1. tetragonal ordered HfGe0.5Si0.5O4 [I-4]: PBE0 calculated widest gap near the Fermi level 6.878 eV, calculated gap between filled and empty levels 6.878 eV
2. orthorhombic ordered WGe0.75Si1.25 [Amm2]: PBE (remark: doubtful: it includes the strain energy of another functional's geometry) energy of formation -0.15 eV/atom
3. Hf7TiC4N4 [Pmm2], neutral N-on-C antisite (next to 4 Hf and 2 Ti), 32-atom cell: PBE density of states within about 0.4 eV of the Fermi level 0.216 states/eV per atom
4. cubic BN(110) [F-43m], d_slab = 12.8 Å: PBEsol ionization energy 6.68 eV
5. monoclinic YCI [C2/m], neutral C interstitial, calculated in a cell of 24 atoms: PBE+D3(BJ) largest shift of a host atom 0.726 Å
6. monoclinic TiPt2S2Se4 [Cm], free-standing 2D crystal, 1 monolayer: r2SCAN+D3(BJ) energy of formation -0.64 eV/atom
7. tetragonal YSc2InN4(100) [I-4m2], d_slab = 11.6 Å: PBEsol electron affinity 2.78 eV
8. alpha-HGaO2(010), d_slab = 7.4 Å: MACE-MPA-0 (machine-learned potential) surface energy 1.20 J/m2
9. orthorhombic Cu2NiSn(100) [Ama2], d_slab = 8.6 Å: PBE mean distance to the nearest neighbour 2.589 Å, distance between the film's outermost nuclei 6.970 Å, shortest distance between two atoms 2.532 Å
10. 2H-GaS, free-standing 2D crystal, number of layers: 2: r2SCAN+D3(BJ) electron affinity 3.87 eV
11. rhombohedral ordered In0.5Al0.5N(11-20) [R3m], d_slab = 9.9 Å: PBE (remark: doubtful: it includes the strain energy of another functional's geometry) surface energy 1.33 J/m2
12. CaPbS2 [R-3m], Bi substituting for Ca, 1 in 7: PBEsol calculated widest gap near the Fermi level 1.199 eV, calculated gap between filled and empty levels 0.000 eV
13. tetragonal Zn2GeS4 [I-42m]: LDA lattice constant a 5.292 Å, lattice constant c 9.892 Å, density 3.977 g/cm³, mean distance to the nearest neighbour 2.240 Å, shortest distance between two atoms 2.218 Å
14. monoclinic Ge2Sb2Te5(010) [Cm], d_slab = 12.0 Å: WC electron affinity 4.01 eV
15. orthorhombic ordered AlP0.5Sb0.5 [Pmn21]: rSCAN calculated band gap 0.79 eV
16. SnSiO4 [P-421m], neutral Si vacancy, 24-atom cell: LDA calculated widest gap near the Fermi level 1.963 eV, calculated gap between filled and empty levels 0.000 eV